DFT results

Formula; Space group; System; Method; Remark; Mean electron mass [m_e]
Ba2GaTaO6; Fm-3m; -; DFT (r2SCAN); doubtful; 1.24
Sc2S3; Fddd; -0.8% uniaxial strain along [001]; DFT-PBEsol; doubtful; 0.41
AgAl3As2Se2; P-4m2; -; HLE17; -; 0.17
Al2PAs; Pmn21; -; hybrid DFT (HSE06); -; 0.31
ferroelectric orthorhombic ZrO₂; -; +3% biaxial strain in the (010) plane, other dimensions held; revTPSS; doubtful; 1.73
ZnTlN3O6; R3; -; DFT-PBEsol; -; 3.27
MnKFrF₅; Pmmm; -; hybrid DFT (HSE06); doubtful; 8.28
ordered Si₀.₅Ge₀.₅O₂; Cmmm; -; DFT (r2SCAN); -; 0.36
Cu2ZnGa2S5; Cm; +2.4% biaxial strain in the (010) plane; DFT-PBEsol; -; 0.11
AlAgSiTe₄; I-4; +1.6% uniaxial strain along [001]; DFT-PBEsol; -; 0.39
RuMg₂H₆; Fm-3m; at 6 GPa; MS2; -; 0.75
Zn₃Be₂S₅; R3m; -; mTASK; -; 0.41
C5H3I2N; Fmm2; at 3 GPa; r2SCAN+D4; -; 0.73
SrBa₂Cl₆; P-62m; -; DFT-PBEsol; -; 0.57
NiBaF₆; R-3m; +3% biaxial strain in the (0001) plane; hybrid DFT (HSE06); doubtful; 2.20
Ba2BiTaO6; R-3; -1.6% uniaxial strain along [11-20]; DFT (r2SCAN); doubtful: the cells may differ in a second way, such as a distortion that only some of them made, so their differences needn't come from the stated change; 0.48